{"compound": "CsZnPO4", "space_group": "Pnma", "method": "DFT-HSE06", "calculated band gap [eV]": 5.98}